Within DFT-r2SCAN, rhombohedral Pd3Ag2Sb2 (R-3m, no. 166) is found to have an ε1 at 633 nm of -5.5 and an imaginary part of the dielectric constant at a wavelength of 633 nm of 18.